{"formula": "Ru", "sg": "P63/mmc", "case": "free-standing 1.17 nm thick (10-10) film, 10 atomic layers, both faces Ru-terminated and cut 0.78 Å above the next layer, 300 K, current along [0001]", "xc": "RPBE on rescaled r2SCAN geometries", "remark": "not checked against measurements; functionals differ widely on its moments", "ballistic conductance per width (Fermi level shifted by -0.2 eV) [G₀/nm]": 16.1, "ballistic conductance per width (Fermi level shifted by -0.1 eV) [G₀/nm]": 17.0, "ballistic conductance per width (Fermi level shifted by +0.1 eV) [G₀/nm]": 15.7, "ballistic conductance per width (Fermi level shifted by +0.2 eV) [G₀/nm]": 16.8}
{"formula": "gas-phase reaction C2H2 → CHC + H", "xc": "r2SCAN+rVV10//PBE0-D3(BJ)", "reaction enthalpy at 298 K [kJ/mol]": 544.0}
{"formula": "Al1 Co1", "sg": "Pm-3m", "case": "suspended (110)-oriented film, 0.8 nm in thickness,, slab of 4 atomic layers, ordered N adlayer (8.9 atoms/nm²) on the top surface, 300 K, transport along [001]", "xc": "RPBE on rescaled PBEsol geometries", "remark": "not checked against measurements", "ballistic conductance per width [G₀/nm]": 5.49, "ballistic conductance per cross-sectional area [×10¹⁵ S/m²]": 0.524, "ratio to the bulk's ballistic conductance per area": 1.12, "ratio to the bulk's conductivity (at the same constant relaxation time)": 0.543, "ratio to the clean film's ballistic conductance (along the same crystal direction)": 0.595}
{"formula": "monoclinic HfO2", "case": "arsenic substitutional on hafnium (As_Hf), charge -2, spin 1/2, about C1 symmetry, nucleus: As with 2 O at 1.85 to 1.86 Å, part of the defect and with the most spin", "xc": "HSE", "remark": "this charge is never the stable one; the isotropic part lacks core polarization; in a test radical the isotropic part was over 25% off the all-electron value", "principal ⁷⁵As hyperfine value (smallest in size) [MHz]": -420, "principal ⁷⁵As hyperfine value (middle in size) [MHz]": -434, "principal ⁷⁵As hyperfine value (largest in size) [MHz]": 444}
{"formula": "amorphous InGaZnO4 of low density (5.53 g/cm³)", "case": "In atom (neighbours O at 2.08, 2.13, 2.14, 2.25, 2.27 and 2.36 Å; nearest metal Ga at 2.79 Å; 4.49 Å from the defect) at an O vacancy (charge +1; the missing O was bonded to 2 In and 2 Zn; nearest metals In at 1.9 Å, In at 2.2 Å, Zn at 2.4 Å, Zn at 3.1 Å and Zn at 3.6 Å)", "xc": "HSE06 on r2SCAN geometries", "remark": "not checked against measurements; a learned potential made the glass; this method's Ga and In couplings were 30 to 70% too small in two measured radicals; the isotropic part lacks core polarization; this form is never the stable one in HSE06", "isotropic ¹¹⁵In hyperfine coupling [MHz]": 84.9, "principal ¹¹⁵In hyperfine value (smallest in size) [MHz]": 84.0, "principal ¹¹⁵In hyperfine value (middle in size) [MHz]": 84.4, "principal ¹¹⁵In hyperfine value (largest in size) [MHz]": 86.3}
{"formula": "one In atom on defect-free freestanding single-layer InSe", "xc": "r2SCAN+rVV10", "remark": "not checked against measurements", "barrier to pass through the sheet from where it lands [eV]": 1.82}
{"formula": "Si dangling bond with one Ge, one O and one Si neighbour near the interface of HfO2/SiO2 on (001)-oriented Si0.5Ge0.5 strained to Si", "case": "0.7 Å into the Si0.5Ge0.5 from interface 1, the upper (001) face of Si0.5Ge0.5 against SiO2, total charge 0, reaction: Si• + H2O → Si-OH + H", "xc": "HISS", "remark": "one path at one site in one model; the molecule starts bonded to another atom; the released atom ends up bonded, not free; the products have a lower arrangement; not checked against measurements", "reaction energy (final less initial state) [eV]": 1.42}
{"formula": "GeH4 adsorbed at the bare (10-10) facet of AlN", "case": "coverage 1.08 per nm², reacted: split into GeH3 (on N) and H (on Al), 1 Ge-H bond opened", "xc": "rev-vdW-DF2//r2SCAN+rVV10", "remark": "not checked against measurements; other products may be lower", "reactive adsorption energy from the gas (negative if exothermic) [eV]": -1.88}
{"formula": "2H-MoSe2 (space group P63/mmc) with P replacing 1.56% of the Se atoms (5.0×10²⁰ cm⁻³)", "case": "bulk layered material, ordered neutral dopants, lattice constants fixed at pristine r2SCAN+rVV10 values, SOC neglected", "xc": "TASK on r2SCAN+rVV10 geometries", "remark": "the same calculation in HSE06 missed its lab check", "optical effective mass along c (undoped host with as many holes in rigid bands) [m_e]": 1.30, "optical effective mass perpendicular to c (undoped host with as many holes in rigid bands) [m_e]": 0.833}
{"formula": "bare α-quartz SiO2(0001), closed by siloxane bridges", "case": "reaction HfCl4 → HfCl3* + Cl* (dissociative adsorption), slab model with a 1.44 nm² lateral cell", "xc": "r2SCAN+rVV10", "remark": "this method missed its lab check on barriers; a lower path may exist; may be largely strain; the saddle may be that of another motion", "activation barrier (from the adsorbed state) [eV]": 4.04, "transition-state energy (relative to the separated reactants) [eV]": 3.64, "reverse barrier [eV]": 0.56, "overall barrier (largest rise from any state to a later one) [eV]": 4.04}
{"formula": "gaseous TaF(NH2)", "case": "name: amidofluorotantalum", "xc": "ωB97M-V without VV10//ωB97X-D3(BJ)", "remark": "a ground state's spin is unsure", "dipole moment [D]": 2.82}
{"formula": "aqueous conversion of [Pb(C6H5N3)(H2O)4]²⁺ (roughly square pyramidal, singlet, ligand bound by 1 ring N, protonated at ring N) to [Pb(C6H5N3)(H2O)3]²⁺ (seesaw, singlet, ligand bound by 1 ring N, protonated at ring N)", "case": "balanced by liquid water; ligand, in any protonation state: benzotriazole", "xc": "ωB97M-V/SMD//B3LYP-D4 with no outer waters", "remark": "not checked against measurements", "standard Gibbs energy change at 25 °C [kJ/mol]": 0.7}
{"formula": "Si2ON2", "sg": "Cmc21", "case": "Rh on Si's site", "xc": "r2SCAN with HSE06 band edges", "highest stable charge [e]": 1, "lowest stable charge [e]": -4}
{"formula": "a-SiCN:H (21 at.% H, Si46N32C26H28)", "case": "reaction Si-H + HF → Si-F + H2 of one molecule with one Si-H bond, at one 1.49 Å bond picked as typical, with the attacked Si bonded to H at 1.49, N at 1.81, C at 1.94 and C at 2.13 Å, and the leaving H to 1 Si", "xc": "rev-vdW-DF2 on r2SCAN+rVV10 geometries", "remark": "barely checked against measurements; the glass is a bond-switching model; this glass's gap and easiest reactions may be those of defects; probably about 0.2 eV too low, to judge by coupled cluster on molecules", "transition-state energy (relative to the free gas and the empty glass) [eV]": 0.90, "activation barrier (from the molecule's lowest state beside the bond) [eV]": 1.95}
{"formula": "the reaction cyclo[CCCHCHCHCH]* → CCHCHCHCHC* on Ru/Si-terminated CsCl-type RuSi(110)", "xc": "RPBE//rev-vdW-DF2", "remark": "not checked against measurements", "reaction energy (each species adsorbed separately) [eV]": 1.04}
{"formula": "Ga1 P1", "sg": "F-43m", "case": "Sb substituting for P at the (111) coherent twin boundary, rotational twin, charge state 0", "xc": "r2SCAN (VASP)", "relaxation volume (far from the fault) [Å³]": 14.2}
{"formula": "Ga_S point defect in suspended monolayer 2H-MoS2", "xc": "HSE", "remark": "such sites, shapes and spins missed their lab check", "net spin moment (charge +1) [μB]": 0.0, "distance from the Ga atom to its nearest neighbour, S (charge +1) [Å]": 3.00, "Bader charge of the Ga atom (charge +1) [e]": 0.61, "net spin moment (charge 0) [μB]": 1, "distance from the Ga atom to its nearest neighbour, Mo (charge 0) [Å]": 3.24, "Bader charge of the Ga atom (charge 0) [e]": 0.50}
{"formula": "layered hexagonal (held flat) AlN with Gd on 16.7% of the cation sites", "case": "clamped to the wurtzite phase's (0001) plane at -2% biaxial strain, one quasi-random Al40Gd8N48 cell", "xc": "r²SCAN", "remark": "not checked against measurements", "energy relative to the wurtzite film [meV per formula unit]": 542.1}
{"formula": "substitutional N at the O site in a-InGaZnO with In:Ga:Zn = 1:3:2", "case": "charge -1, as a nitride ion, with N bonded to Ga at 1.86 Å, Ga at 1.89 Å, Zn at 1.96 Å, In at 2.39 Å", "xc": "r²SCAN", "remark": "a learned potential made the glass", "highest harmonic wavenumber of the defect's atoms, with the host held [cm-1]": 729, "Bader charge of that N [e]": -1.60}
{"formula": "H-terminated Ge(110) except at the reaction site", "case": "reaction AsH2C(CH3)3(g) → AsHC(CH3)3* + H* (dissociative adsorption) at two bonded surface atoms (bare Ge and bare Ge), slab model with a 1.36 nm² lateral cell", "xc": "transition-state theory on HSE06-D3(BJ)//r2SCAN+rVV10 with a ωB97M-V cluster correction", "remark": "r2SCAN+rVV10 missed its lab check on barriers", "log10 of the rate constant of crossing the barrier in s⁻¹ (from the adsorbed state, 300 °C)": 3.7, "log10 of the rate constant of crossing the barrier in s⁻¹ (from the adsorbed state, 400 °C)": 5.1, "log10 of the rate constant of crossing the barrier in s⁻¹ (from the adsorbed state, 500 °C)": 6.1}
{"formula": "gas-phase reaction SiHCl3 + HF → SiFCl3 + H2", "xc": "transition-state theory on ωB97M-V//PBE0-D3(BJ)", "remark": "not checked against measurements; the barrier from the reactants' complex may be much higher", "log10 of the rate per molecule in s⁻¹ under 100 Pa of the co-reactant (200 °C)": -12.3, "log10 of the rate per molecule in s⁻¹ under 100 Pa of the co-reactant (300 °C)": -9.6, "log10 of the rate per molecule in s⁻¹ under 100 Pa of the co-reactant (400 °C)": -7.7}
{"formula": "isolated neutral Zr–Sb diatomic system", "case": "most stable electronic state found", "xc": "scalar-relativistic r2SCAN", "energy of the next electron configuration found above the lowest (0.8 Å apart) [eV]": 0.89, "energy of the next electron configuration found above the lowest (1.1 Å apart) [eV]": 0.76, "energy of the next electron configuration found above the lowest (1.3 Å apart) [eV]": 0.90, "energy of the next electron configuration found above the lowest (1.5 Å apart) [eV]": 0.78, "energy of the next electron configuration found above the lowest (1.6 Å apart) [eV]": 0.05, "energy of the next electron configuration found above the lowest (1.8 Å apart) [eV]": 0.20}
{"formula": "O vacancy with 2 N in place of 2 O beside it near the interface of amorphous Al2O3 on bixbyite In2O3(001)", "case": "distance to interface 1: 0.0 Å, bixbyite In2O3 side", "xc": "HSE", "remark": "one site in one model", "net spin moment (charge state +4) [μB]": 0.00}
{"formula": "vacancy-compensated Be-doped HfO2 in the antipolar Pbca structure, 6.25% Be on cation sites, 3.12% V_O on O sites", "case": "unstressed, disorder represented by a single Hf30Be2O62 quasirandom cell", "xc": "r2SCAN+rVV10", "remark": "not checked against measurements", "shortest edge of the pseudocubic cell [Å]": 5.008, "middle edge of the pseudocubic cell [Å]": 5.064, "longest edge of the pseudocubic cell [Å]": 5.187}